Calculated properties

Within r²SCAN ΔSCF, a Ga atom (with a share of the trapped electrons; neighbours O at 1.87, 1.97 and 2.04 Å; nearest metal Ga at 2.54 Å; 3.99 Å from the defect) at an O vacancy holding one H (charge -1; as H on metal; the missing O was bonded to 2 In and 2 Ga; nearest metals Ga at 1.9 Å, In at 2.1 Å, In at 2.2 Å, Ga at 2.3 Å and Ga at 3.6 Å) in non-crystalline In-Ga oxide of metal composition In:Ga = 1:1 (remark: not checked against measurements; a learned potential made the glass; metals trap two of the electrons, and in HSE06 such forms are almost never as stable as charge +1; without the cell's charged background, about 0.2 eV higher per unit of positive charge) is found to have a Ga 2p core-level shift (CLS) from the mean Ga binding energy in the pristine film of -0.51 eV.
Within DFT (r2SCAN), an O atom (bonded to 2 Ga and 1 Zn at 1.79 to 1.95 Å) in amorphous InGaZnO_x (In/Ga/Zn molar ratio 2/3/1) (defect-free, quenched sample 8) (remark: such values missed their lab check; a learned potential made the glass) is found to have a ¹⁷O quadrupolar coupling constant C_Q of 4.92 MHz and an EFG asymmetry parameter η of 0.62.